Relaxed structures from a DFT study of an adatom of Si on free-standing monolayer 1T-HfS2

They can include metastable forms and reference structures, such as a clean host or a free molecule. Learned potentials proposed many of the starting structures, and made any amorphous part.

A slab (Hf36S72Si, charge +2), relaxed in r2SCAN+rVV10:
109
Lattice="21.7999 0 0 -10.8999 18.8793 0 0 0 19" pbc="T T F"
S 1.903 1.1 7.395
S 19.896 1.102 7.394
S 10.902 16.687 7.389
S 5.513 1.094 7.587
S 16.286 1.096 7.595
S -0.001 4.178 7.575
S 3.704 4.228 7.588
S 18.095 4.229 7.596
S -1.834 7.336 7.623
S 1.832 7.337 7.618
S -3.649 10.476 7.636
S -0.001 10.484 7.615
S 3.648 10.479 7.631
S -5.46 13.623 7.609
S -1.819 13.638 7.611
S 1.819 13.64 7.612
S 5.46 13.626 7.608
S 9.09 13.562 7.574
S 12.713 13.562 7.576
S -7.283 16.795 7.568
S -3.627 16.801 7.612
S 0.002 16.805 7.637
S 3.629 16.804 7.619
S 7.281 16.795 7.568
S 9.098 1.076 7.676
S 12.708 1.077 7.682
S 7.3 4.212 7.691
S 10.903 4.207 7.729
S 14.503 4.213 7.701
S 5.478 7.336 7.669
S 9.098 7.33 7.718
S 12.708 7.331 7.724
S 16.323 7.336 7.68
S 10.904 10.45 7.678
S 7.283 10.465 7.661
S 14.52 10.463 7.669
Hf -0.002 0.002 8.486
Hf 18.081 0.048 8.91
Hf 3.721 0.051 8.909
Hf 1.904 3.198 8.908
Hf 19.899 3.197 8.915
Hf 9.083 15.633 8.9
Hf 12.717 15.631 8.902
Hf 0.001 6.308 9.025
Hf -3.624 12.586 9.046
Hf 0 12.587 9.047
Hf 3.625 12.586 9.044
Hf -5.44 15.727 9.013
Hf -1.812 15.726 9.048
Hf 5.438 15.727 9.019
Hf 10.901 0 9.106
Hf 5.501 3.176 9.099
Hf 16.304 3.174 9.108
Hf -3.645 6.326 9.09
Hf 3.646 6.327 9.08
Hf -5.448 9.441 9.101
Hf -1.813 9.448 9.054
Hf 1.814 9.449 9.05
Hf 5.45 9.44 9.092
Hf 9.082 9.425 9.137
Hf 12.72 9.424 9.148
Hf 10.9 12.528 9.083
Hf -7.242 12.559 9.071
Hf 7.244 12.56 9.068
Hf 1.812 15.727 9.051
Hf -3.598 18.874 9.079
Hf 3.6 18.874 9.09
Hf 9.099 3.152 9.156
Hf 12.705 3.152 9.164
Hf 7.28 6.303 9.15
Hf 10.902 6.293 9.183
Hf 14.523 6.302 9.161
S 0.001 1.95 10.299
S -9.215 17.907 10.299
S 9.213 17.902 10.296
S 3.586 2.07 10.415
S 18.218 2.068 10.42
S -1.8 5.179 10.446
S 1.806 5.181 10.442
S -7.314 14.728 10.432
S 7.318 14.725 10.431
S 10.9 14.737 10.404
S -5.512 17.848 10.437
S 5.517 17.847 10.442
S 7.244 2.078 10.544
S 5.425 5.236 10.542
S -3.613 8.393 10.523
S 0.002 8.368 10.482
S 3.617 8.392 10.515
S -1.815 11.542 10.487
S 1.817 11.541 10.486
S -5.442 11.56 10.515
S 5.445 11.557 10.509
S 9.08 11.567 10.528
S 12.72 11.57 10.532
S -3.656 14.697 10.474
S -0.001 14.682 10.487
S 3.656 14.695 10.477
S -1.83 17.812 10.518
S 1.828 17.812 10.524
S 10.898 2.075 10.581
S 14.557 2.078 10.554
S 9.072 5.241 10.601
S 12.726 5.241 10.607
S 16.378 5.235 10.553
S 7.25 8.406 10.565
S 10.898 8.408 10.594
S 14.551 8.407 10.576
Si 0 0.001 11.611

A slab (Hf36S72Si, charge +2), relaxed in r2SCAN+rVV10:
109
Lattice="21.7999 0 0 -10.8999 18.8793 0 0 0 19" pbc="T T F"
S 19.982 1.051 7.422
S 1.843 1.083 7.469
S 16.319 1.081 7.47
S 0.04 4.207 7.473
S 3.686 4.229 7.543
S 14.479 4.227 7.542
S 18.124 4.207 7.471
S -1.817 7.348 7.527
S -5.454 13.629 7.545
S 9.081 13.574 7.54
S 7.277 16.743 7.471
S 10.885 16.744 7.467
S -7.263 16.781 7.516
S -3.629 16.79 7.546
S 3.628 16.78 7.526
S 5.468 1.076 7.556
S 9.084 1.072 7.578
S 12.698 1.074 7.561
S 7.273 4.212 7.613
S 10.893 4.212 7.613
S 1.846 7.347 7.566
S 5.465 7.342 7.616
S 9.082 7.343 7.638
S 12.7 7.341 7.612
S 16.32 7.346 7.561
S -3.64 10.488 7.551
S 0.007 10.489 7.556
S 3.651 10.479 7.585
S 7.275 10.476 7.615
S 10.889 10.475 7.611
S 14.514 10.477 7.577
S -1.816 13.636 7.553
S 1.82 13.63 7.555
S 5.46 13.609 7.564
S 12.703 13.608 7.555
S -0.002 16.789 7.551
Hf -1.819 3.208 8.764
Hf -10.849 18.85 8.762
Hf 7.213 18.851 8.763
Hf 1.925 3.211 8.87
Hf 16.242 3.209 8.871
Hf 9.082 15.607 8.868
Hf -9.06 15.712 8.947
Hf -7.237 18.871 8.949
Hf 5.494 3.143 9.045
Hf 12.674 3.143 9.046
Hf 9.083 3.151 9.044
Hf -3.641 6.326 8.956
Hf 0.005 6.325 8.959
Hf 3.65 6.334 9.05
Hf 14.516 6.333 9.046
Hf 5.452 9.439 9.049
Hf 12.714 9.438 9.042
Hf -5.447 9.454 8.993
Hf -1.818 9.453 8.977
Hf 1.812 9.454 8.999
Hf -7.254 12.584 8.987
Hf -3.63 12.59 8.987
Hf -0.005 12.59 8.993
Hf 3.619 12.584 8.998
Hf 7.239 12.552 9.048
Hf 10.926 12.551 9.043
Hf -5.441 15.728 8.966
Hf -1.818 15.729 8.988
Hf 1.805 15.728 8.976
Hf 5.426 15.713 8.957
Hf -3.624 18.871 8.989
Hf -0.011 18.871 8.993
Hf 3.601 18.87 8.956
Hf 7.273 6.298 9.079
Hf 10.892 6.298 9.077
Hf 9.083 9.432 9.078
S -1.818 5.182 10.336
S -9.137 17.862 10.329
S 5.504 17.864 10.335
S -0.089 2.048 10.367
S 3.581 2.097 10.39
S 14.585 2.098 10.393
S 18.251 2.05 10.367
S 1.79 5.199 10.395
S 16.376 5.201 10.393
S -3.625 8.372 10.416
S -0.011 8.372 10.419
S -5.447 11.543 10.43
S -1.819 11.532 10.424
S 1.81 11.542 10.438
S -7.28 14.704 10.407
S -3.643 14.69 10.419
S 0.004 14.69 10.424
S 3.646 14.704 10.418
S 7.294 14.731 10.393
S 10.875 14.731 10.388
S -5.474 17.833 10.408
S -1.819 17.826 10.431
S 1.838 17.834 10.416
S 9.083 17.934 10.367
S 7.261 2.077 10.468
S 10.904 2.078 10.47
S 5.432 5.234 10.481
S 9.083 5.232 10.504
S 12.734 5.235 10.481
S 3.613 8.398 10.475
S 7.256 8.398 10.505
S 10.911 8.399 10.503
S 14.552 8.399 10.469
S 5.435 11.553 10.473
S 9.084 11.56 10.479
S 12.732 11.554 10.466
Si 19.982 1.051 11.578

A slab (Hf36S72Si), relaxed in r2SCAN+rVV10:
109
Lattice="21.7999 0 0 -10.8999 18.8793 0 0 0 19" pbc="T T F"
S 16.321 1.065 7.437
S 20.013 1.066 7.435
S 7.267 16.748 7.436
S 1.846 1.073 7.549
S 0.036 4.208 7.549
S 18.167 4.181 7.525
S 3.647 16.789 7.527
S 10.888 16.789 7.524
S 5.456 1.06 7.59
S 9.082 1.06 7.592
S 12.691 1.073 7.555
S 3.644 4.201 7.595
S 7.269 4.203 7.613
S 10.894 4.201 7.599
S 14.5 4.207 7.553
S -1.813 7.337 7.572
S 1.83 7.341 7.59
S 5.459 7.339 7.612
S 9.079 7.339 7.614
S 12.707 7.34 7.593
S 16.349 7.337 7.574
S -3.632 10.487 7.576
S 0.007 10.486 7.579
S 3.643 10.481 7.592
S 7.268 10.479 7.598
S 10.894 10.48 7.592
S 14.529 10.485 7.58
S -5.45 13.636 7.576
S -1.813 13.637 7.577
S 1.825 13.637 7.575
S 5.458 13.6 7.553
S 9.077 13.599 7.552
S 12.712 13.636 7.573
S -7.269 16.786 7.572
S -3.631 16.788 7.579
S 0.006 16.787 7.575
Hf 18.168 0 8.732
Hf 0.034 0.035 8.915
Hf 14.503 0.034 8.92
Hf -1.769 3.158 8.915
Hf 16.306 3.157 8.918
Hf 5.465 15.688 8.919
Hf 9.071 15.688 8.917
Hf 7.269 0.001 9.025
Hf 5.456 3.147 9.042
Hf 9.081 3.147 9.045
Hf 1.833 3.156 9.025
Hf 12.704 3.155 9.031
Hf 0.001 6.303 9.014
Hf 3.637 6.298 9.042
Hf 10.9 6.297 9.045
Hf 14.536 6.302 9.017
Hf 18.168 6.275 9.003
Hf -5.448 9.438 9.012
Hf -1.816 9.438 9.011
Hf 1.818 9.44 9.025
Hf 5.449 9.436 9.044
Hf 9.087 9.436 9.045
Hf 12.718 9.44 9.027
Hf -7.267 12.588 9.012
Hf -3.632 12.587 9.014
Hf 0.003 12.589 9.012
Hf 3.627 12.583 9.017
Hf 7.268 12.57 9.03
Hf 10.909 12.583 9.016
Hf -5.451 15.734 9.011
Hf -1.813 15.734 9.013
Hf 1.834 15.743 9.006
Hf 12.702 15.742 9.002
Hf -7.258 18.875 9.014
Hf -0.005 18.875 9.018
Hf 7.269 6.293 9.059
S -0.029 2.08 10.42
S 14.567 2.08 10.425
S 18.169 2.067 10.388
S -1.816 5.207 10.418
S 16.354 5.208 10.42
S -3.631 8.372 10.443
S -5.449 11.538 10.447
S -1.815 11.537 10.447
S -7.282 14.694 10.443
S -3.632 14.685 10.447
S 0.018 14.693 10.445
S 3.667 14.704 10.421
S 7.269 14.721 10.423
S 10.871 14.705 10.419
S -9.115 17.848 10.417
S 1.851 17.848 10.422
S 5.48 17.847 10.39
S 9.058 17.847 10.388
S 3.623 2.089 10.462
S 7.267 2.09 10.48
S 10.913 2.089 10.467
S 1.805 5.239 10.462
S 5.445 5.241 10.486
S 9.09 5.241 10.488
S 12.732 5.239 10.467
S -0.007 8.388 10.456
S 3.627 8.395 10.48
S 7.268 8.398 10.488
S 10.909 8.396 10.482
S 14.544 8.388 10.459
S 1.817 11.546 10.458
S 12.72 11.547 10.458
S 5.45 11.552 10.466
S 9.087 11.552 10.466
S -5.456 17.825 10.456
S -1.809 17.825 10.459
Si 18.172 0.001 11.565

A slab (Hf36S72Si, net moment 2 μB), relaxed in r2SCAN+rVV10:
109
Lattice="21.7999 0 0 -10.8999 18.8793 0 0 0 19" pbc="T T F"
S 16.284 1.089 7.416
S 20.052 1.085 7.405
S 7.271 16.7 7.413
S 1.863 1.081 7.58
S 5.457 1.06 7.628
S 9.077 1.06 7.626
S 12.677 1.074 7.555
S 0.053 4.22 7.575
S 3.651 4.206 7.638
S 7.268 4.203 7.649
S 10.884 4.205 7.626
S 14.491 4.216 7.563
S 18.167 4.18 7.565
S -1.807 7.34 7.614
S 1.833 7.341 7.635
S 9.078 7.339 7.647
S 12.705 7.341 7.628
S 16.346 7.339 7.605
S -3.632 10.486 7.621
S 0.008 10.483 7.628
S 3.642 10.474 7.637
S 7.266 10.468 7.638
S 10.894 10.478 7.631
S 14.528 10.485 7.625
S -5.45 13.634 7.623
S -1.815 13.633 7.618
S 1.823 13.625 7.611
S 5.454 13.58 7.567
S 9.079 13.582 7.58
S 12.711 13.631 7.612
S -7.266 16.787 7.613
S -3.633 16.787 7.622
S -0.001 16.786 7.603
S 3.642 16.784 7.558
S 10.883 16.789 7.573
S 5.457 7.339 7.657
Hf 18.169 -0.002 8.575
Hf 0.066 0.046 8.929
Hf 14.474 0.043 8.925
Hf -1.743 3.177 8.922
Hf 16.281 3.177 8.932
Hf 5.459 15.656 8.924
Hf 9.077 15.654 8.937
Hf 10.887 -0.001 9.048
Hf 18.168 6.284 9.028
Hf 1.828 15.737 9.021
Hf 12.713 15.735 9.036
Hf 7.271 0 9.066
Hf 5.465 3.149 9.088
Hf 9.082 3.148 9.079
Hf 1.854 3.165 9.068
Hf 12.691 3.161 9.051
Hf 0.008 6.313 9.061
Hf 3.646 6.299 9.093
Hf 7.273 6.292 9.101
Hf 10.9 6.296 9.081
Hf 14.526 6.307 9.053
Hf -5.449 9.435 9.055
Hf -1.819 9.441 9.057
Hf 1.82 9.439 9.074
Hf 5.454 9.43 9.091
Hf 9.09 9.43 9.088
Hf 12.718 9.437 9.069
Hf 7.269 12.55 9.066
Hf -7.266 12.585 9.058
Hf -3.633 12.585 9.063
Hf 0.001 12.588 9.055
Hf 3.625 12.572 9.058
Hf 10.914 12.568 9.063
Hf -5.447 15.729 9.055
Hf -1.811 15.733 9.051
Hf -7.242 18.874 9.06
S 18.171 1.979 10.347
S 5.556 17.89 10.345
S -0.032 2.079 10.432
S 14.57 2.075 10.426
S 16.36 5.19 10.445
S 3.68 14.718 10.446
S 7.266 14.724 10.433
S 1.869 17.85 10.44
S 8.985 17.891 10.351
S 3.625 2.088 10.508
S 7.274 2.087 10.52
S 10.918 2.089 10.5
S -1.82 5.185 10.45
S 1.806 5.237 10.509
S 5.451 5.239 10.536
S 9.095 5.238 10.526
S 12.734 5.233 10.505
S -3.631 8.364 10.484
S -0.008 8.384 10.506
S 3.629 8.395 10.529
S 7.272 8.395 10.534
S 10.913 8.392 10.522
S 14.545 8.382 10.503
S -5.449 11.535 10.497
S -1.812 11.536 10.495
S 1.821 11.549 10.507
S 12.721 11.545 10.505
S 5.452 11.553 10.509
S 9.087 11.551 10.514
S -7.284 14.696 10.487
S -3.63 14.686 10.494
S 0.026 14.697 10.48
S 10.859 14.716 10.454
S -5.454 17.824 10.501
S -1.801 17.827 10.5
S -9.132 17.854 10.454
Si 18.164 0.003 11.595

A slab (Hf36S72Si), relaxed in r2SCAN+rVV10:
109
Lattice="21.7999 0 0 -10.8999 18.8793 0 0 0 19" pbc="T T F"
S 19.974 1.043 7.448
S 1.841 1.07 7.477
S 16.32 1.066 7.468
S 0.03 4.206 7.475
S 3.673 4.218 7.516
S 14.485 4.216 7.525
S 18.13 4.198 7.457
S -1.82 7.344 7.521
S 16.323 7.342 7.548
S -3.641 10.487 7.544
S 0.001 10.486 7.543
S -5.455 13.629 7.545
S 1.814 13.628 7.548
S 9.077 13.583 7.525
S 12.703 13.612 7.548
S 7.267 16.748 7.467
S 10.884 16.749 7.457
S -7.267 16.778 7.521
S -3.635 16.784 7.543
S -0.007 16.783 7.548
S 3.625 16.777 7.515
S 5.461 1.066 7.555
S 9.079 1.06 7.565
S 12.697 1.064 7.553
S 7.266 4.205 7.588
S 10.891 4.202 7.577
S 1.837 7.343 7.555
S 5.458 7.336 7.588
S 9.077 7.338 7.605
S 12.7 7.335 7.58
S 3.641 10.479 7.564
S 7.267 10.478 7.576
S 10.886 10.478 7.578
S 14.517 10.479 7.551
S -1.82 13.633 7.554
S 5.453 13.611 7.552
Hf -1.822 3.203 8.788
Hf -10.855 18.847 8.789
Hf 7.213 18.848 8.793
Hf 1.92 3.207 8.872
Hf 16.25 3.202 8.873
Hf 9.081 15.619 8.871
Hf 5.487 3.14 9.029
Hf 9.082 3.149 9.022
Hf 12.678 3.141 9.024
Hf -3.644 6.313 8.954
Hf 0.001 6.315 8.958
Hf 3.646 6.328 9.03
Hf 7.271 6.296 9.046
Hf 10.893 6.297 9.042
Hf 14.516 6.326 9.02
Hf -5.453 9.447 8.984
Hf -1.823 9.444 8.976
Hf 1.81 9.447 8.99
Hf 5.45 9.438 9.022
Hf 9.083 9.432 9.041
Hf 12.712 9.437 9.015
Hf -7.262 12.58 8.984
Hf -3.637 12.585 8.99
Hf -0.007 12.585 8.991
Hf 3.62 12.581 8.987
Hf 7.243 12.555 9.023
Hf 10.92 12.555 9.019
Hf -9.073 15.714 8.954
Hf -5.45 15.726 8.976
Hf -1.821 15.727 8.991
Hf 1.811 15.729 8.976
Hf 5.432 15.713 8.956
Hf -7.247 18.869 8.958
Hf -3.63 18.87 8.99
Hf -0.011 18.87 8.987
Hf 3.608 18.873 8.956
S -1.819 5.191 10.345
S -9.131 17.855 10.345
S 5.494 17.856 10.347
S -0.093 2.045 10.399
S 3.585 2.1 10.394
S 14.579 2.101 10.401
S 18.242 2.054 10.389
S 1.794 5.202 10.394
S 16.366 5.204 10.392
S -3.631 8.369 10.421
S -0.011 8.37 10.419
S -5.45 11.538 10.426
S -1.821 11.529 10.425
S 1.812 11.539 10.43
S -7.285 14.697 10.421
S -3.643 14.685 10.426
S 0.004 14.686 10.431
S 3.645 14.697 10.417
S 7.293 14.722 10.4
S 10.872 14.718 10.392
S -5.473 17.832 10.418
S -1.818 17.827 10.43
S 1.833 17.834 10.416
S 9.082 17.917 10.388
S 7.26 2.083 10.466
S 10.902 2.081 10.455
S 5.436 5.237 10.46
S 9.083 5.234 10.477
S 12.728 5.237 10.455
S 3.617 8.393 10.467
S 7.258 8.396 10.478
S 10.907 8.395 10.481
S 14.546 8.394 10.453
S 5.437 11.548 10.455
S 12.725 11.547 10.452
S 9.083 11.552 10.454
Si 19.977 1.045 11.552

A slab (Hf36S72Si, charge +1, net moment 1 μB), relaxed in r2SCAN+rVV10:
109
Lattice="21.7999 0 0 -10.8999 18.8793 0 0 0 19" pbc="T T F"
S 1.888 1.092 7.406
S 19.913 1.091 7.406
S 10.9 16.7 7.409
S 5.503 1.085 7.58
S 16.298 1.085 7.581
S 0 4.179 7.561
S 3.69 4.225 7.579
S 18.11 4.225 7.581
S -1.827 7.342 7.618
S 1.826 7.342 7.617
S -3.643 10.484 7.635
S 0 10.489 7.628
S 3.643 10.484 7.634
S -5.455 13.628 7.619
S -1.817 13.637 7.629
S 1.817 13.637 7.629
S 5.456 13.628 7.618
S 9.087 13.572 7.581
S 12.713 13.572 7.581
S -7.282 16.791 7.564
S -3.629 16.791 7.619
S 0 16.793 7.636
S 3.629 16.791 7.619
S 7.282 16.791 7.563
S 9.093 1.066 7.651
S 12.708 1.066 7.652
S 7.29 4.209 7.654
S 10.901 4.207 7.683
S 14.511 4.209 7.655
S 5.47 7.343 7.65
S 9.093 7.337 7.683
S 12.708 7.337 7.684
S 16.331 7.343 7.652
S 7.277 10.473 7.651
S 10.9 10.463 7.656
S 14.524 10.472 7.652
Hf 0.001 0.001 8.548
Hf 3.706 0.047 8.92
Hf 18.095 0.047 8.921
Hf 1.893 3.187 8.919
Hf 19.907 3.187 8.92
Hf 9.087 15.646 8.92
Hf 12.713 15.647 8.92
Hf 0 6.293 9.027
Hf -5.45 15.734 9.03
Hf 5.45 15.735 9.03
Hf 10.9 0.001 9.088
Hf 5.489 3.169 9.074
Hf 9.095 3.15 9.114
Hf 12.705 3.151 9.115
Hf 16.312 3.169 9.076
Hf -3.642 6.319 9.068
Hf 3.643 6.319 9.066
Hf 7.276 6.301 9.113
Hf 10.9 6.293 9.136
Hf 14.525 6.301 9.115
Hf -5.449 9.44 9.088
Hf -1.814 9.444 9.061
Hf 1.814 9.444 9.06
Hf 5.45 9.44 9.086
Hf 9.081 9.428 9.115
Hf 12.72 9.428 9.115
Hf 10.9 12.541 9.077
Hf -7.248 12.566 9.068
Hf -3.628 12.587 9.062
Hf 0.001 12.587 9.068
Hf 3.629 12.587 9.061
Hf 7.249 12.566 9.068
Hf -1.814 15.73 9.063
Hf 1.815 15.73 9.062
Hf -3.607 18.875 9.067
Hf 3.607 18.876 9.068
S 0 1.974 10.329
S -9.19 17.893 10.33
S 9.192 17.894 10.33
S 3.592 2.075 10.425
S 18.209 2.074 10.427
S -1.807 5.186 10.444
S 1.808 5.186 10.443
S -7.313 14.721 10.445
S 7.313 14.721 10.444
S 10.9 14.733 10.426
S -5.504 17.853 10.444
S 5.506 17.853 10.445
S 7.249 2.087 10.519
S 10.9 2.086 10.549
S 14.551 2.086 10.521
S 5.431 5.236 10.518
S 16.37 5.235 10.52
S -3.62 8.385 10.514
S 0.001 8.363 10.489
S 3.621 8.385 10.512
S 7.255 8.398 10.548
S 14.544 8.398 10.549
S -1.817 11.537 10.501
S 1.818 11.537 10.5
S -5.449 11.552 10.515
S 5.449 11.552 10.513
S 9.082 11.559 10.52
S 12.718 11.559 10.521
S -3.658 14.699 10.491
S 0 14.686 10.501
S 3.658 14.699 10.49
S -1.828 17.823 10.515
S 1.829 17.823 10.515
S 9.075 5.24 10.559
S 12.725 5.24 10.56
S 10.9 8.4 10.56
Si -0.001 0.001 11.594

A slab (Hf36S72Si, charge +1, net moment 1 μB), relaxed in r2SCAN+rVV10:
109
Lattice="21.7999 0 0 -10.8999 18.8793 0 0 0 19" pbc="T T F"
S 19.975 1.047 7.436
S 1.844 1.079 7.474
S 16.321 1.076 7.469
S 0.037 4.209 7.475
S 3.682 4.227 7.533
S 14.482 4.224 7.54
S 18.126 4.202 7.461
S -1.819 7.348 7.523
S -3.642 10.489 7.55
S -5.456 13.631 7.549
S 9.079 13.577 7.538
S 7.272 16.746 7.471
S 10.882 16.746 7.462
S -7.264 16.78 7.524
S -3.633 16.79 7.549
S 3.626 16.78 7.52
S 5.466 1.074 7.562
S 9.081 1.07 7.58
S 12.697 1.072 7.56
S 7.271 4.213 7.614
S 10.89 4.21 7.606
S 1.844 7.348 7.564
S 5.464 7.342 7.615
S 9.08 7.343 7.637
S 12.697 7.341 7.606
S 16.32 7.346 7.557
S 0.005 10.488 7.551
S 3.649 10.479 7.584
S 7.272 10.476 7.609
S 10.886 10.477 7.609
S 14.513 10.48 7.571
S -1.818 13.636 7.554
S 1.819 13.63 7.554
S 5.457 13.609 7.562
S 12.702 13.611 7.558
S -0.005 16.789 7.553
Hf -1.819 3.208 8.776
Hf -10.851 18.852 8.774
Hf 7.212 18.852 8.781
Hf 1.924 3.211 8.873
Hf 16.249 3.207 8.878
Hf 9.082 15.616 8.874
Hf 5.49 3.143 9.045
Hf 12.679 3.145 9.04
Hf 9.084 3.151 9.046
Hf -3.643 6.321 8.953
Hf 0.004 6.323 8.957
Hf 3.65 6.332 9.047
Hf 14.517 6.33 9.037
Hf 5.452 9.441 9.05
Hf 12.714 9.44 9.041
Hf -5.451 9.452 8.992
Hf -1.821 9.45 8.977
Hf 1.811 9.453 8.999
Hf -7.258 12.583 8.993
Hf -3.634 12.589 8.989
Hf -0.007 12.59 8.992
Hf 3.62 12.585 8.998
Hf 7.244 12.557 9.042
Hf 10.923 12.556 9.039
Hf -9.068 15.715 8.954
Hf -5.445 15.728 8.976
Hf -1.82 15.73 8.991
Hf 1.808 15.731 8.978
Hf 5.43 15.715 8.955
Hf -7.242 18.871 8.957
Hf -3.627 18.872 8.997
Hf -0.011 18.873 8.995
Hf 3.604 18.875 8.954
Hf 7.274 6.299 9.077
Hf 10.895 6.3 9.073
Hf 9.085 9.435 9.075
S -1.817 5.188 10.339
S -9.134 17.861 10.338
S 5.499 17.861 10.341
S -0.091 2.048 10.381
S 3.582 2.1 10.395
S 14.584 2.1 10.401
S 18.247 2.053 10.377
S 1.79 5.201 10.397
S 16.373 5.204 10.396
S -3.627 8.371 10.419
S -0.011 8.372 10.419
S -5.445 11.542 10.432
S -1.819 11.532 10.425
S 1.81 11.543 10.437
S -7.283 14.704 10.419
S -3.64 14.688 10.423
S 0.005 14.689 10.428
S 3.646 14.703 10.418
S 7.293 14.731 10.401
S 10.875 14.728 10.394
S -5.474 17.834 10.418
S -1.816 17.825 10.435
S 1.838 17.836 10.417
S 9.084 17.928 10.377
S 7.26 2.08 10.476
S 10.906 2.079 10.468
S 5.433 5.236 10.482
S 9.084 5.233 10.504
S 12.735 5.236 10.477
S 3.612 8.396 10.479
S 7.257 8.399 10.505
S 10.912 8.399 10.506
S 14.554 8.397 10.467
S 5.436 11.556 10.472
S 9.084 11.561 10.478
S 12.731 11.555 10.469
Si 19.981 1.048 11.564

A slab (Hf36S72Si, charge +2), relaxed in HSE06:
109
Lattice="21.8967 0 0 -10.9484 18.9631 0 0 0 19" pbc="T T F"
S 1.917 1.105 7.393
S 19.98 1.106 7.394
S 10.948 16.75 7.393
S 5.539 1.095 7.59
S 16.359 1.095 7.588
S 0 4.194 7.583
S 3.719 4.249 7.588
S 18.18 4.248 7.587
S -1.838 7.376 7.631
S 1.839 7.375 7.632
S 0 10.537 7.644
S 9.128 13.617 7.594
S 12.768 13.617 7.593
S -5.482 13.685 7.639
S -1.826 13.697 7.648
S 1.825 13.696 7.647
S 5.482 13.684 7.638
S -7.314 16.865 7.587
S -3.643 16.867 7.638
S 3.642 16.866 7.635
S 7.314 16.865 7.586
S 9.134 1.072 7.674
S 12.761 1.072 7.672
S 7.328 4.232 7.681
S 10.948 4.227 7.706
S 14.569 4.232 7.678
S 5.497 7.376 7.676
S 9.133 7.371 7.711
S 12.763 7.371 7.709
S 16.4 7.377 7.673
S -3.661 10.531 7.657
S 3.662 10.53 7.658
S 7.311 10.517 7.68
S 10.948 10.501 7.687
S 14.586 10.518 7.678
S -0.001 16.867 7.658
Hf -0.001 0 8.475
Hf 3.74 0.053 8.911
Hf 18.158 0.053 8.911
Hf 1.916 3.21 8.907
Hf 19.982 3.211 8.91
Hf 9.125 15.698 8.91
Hf 12.771 15.697 8.909
Hf 0 6.332 9.03
Hf -5.465 15.797 9.039
Hf 5.464 15.797 9.037
Hf 10.949 -0.001 9.103
Hf 5.528 3.191 9.091
Hf 9.14 3.168 9.136
Hf 12.758 3.167 9.134
Hf 16.37 3.191 9.088
Hf 7.312 6.332 9.14
Hf 14.585 6.331 9.136
Hf -3.662 6.355 9.081
Hf 3.662 6.355 9.084
Hf -5.473 9.482 9.104
Hf -1.821 9.489 9.071
Hf 1.821 9.489 9.071
Hf 5.473 9.482 9.107
Hf 9.121 9.465 9.144
Hf 12.776 9.464 9.143
Hf -7.276 12.614 9.091
Hf -3.641 12.642 9.076
Hf 0 12.642 9.083
Hf 3.641 12.642 9.076
Hf 7.276 12.614 9.091
Hf 10.948 12.58 9.098
Hf -1.82 15.796 9.077
Hf 1.82 15.795 9.075
Hf -3.613 18.958 9.086
Hf 3.613 18.958 9.083
Hf 10.949 6.321 9.162
S 0.001 1.942 10.288
S -9.265 17.991 10.288
S 9.266 17.991 10.289
S 3.605 2.082 10.41
S 18.291 2.082 10.409
S -1.815 5.2 10.439
S 1.814 5.198 10.439
S -7.356 14.794 10.445
S 7.355 14.795 10.445
S 10.949 14.802 10.412
S -5.538 17.937 10.444
S 5.538 17.937 10.443
S 7.281 2.096 10.534
S 14.616 2.096 10.531
S 5.453 5.257 10.534
S 16.443 5.257 10.531
S -3.635 8.421 10.523
S 0 8.397 10.492
S 3.634 8.421 10.525
S -5.472 11.602 10.529
S -1.826 11.586 10.511
S 1.826 11.586 10.511
S 5.472 11.603 10.529
S 9.122 11.612 10.541
S 12.775 11.611 10.54
S -3.676 14.764 10.499
S 0.001 14.751 10.513
S 3.676 14.765 10.497
S -1.835 17.903 10.527
S 1.837 17.903 10.525
S 10.949 2.094 10.56
S 9.116 5.262 10.579
S 12.782 5.262 10.577
S 7.285 8.434 10.566
S 10.949 8.435 10.583
S 14.612 8.434 10.563
Si 0.002 -0.001 11.607
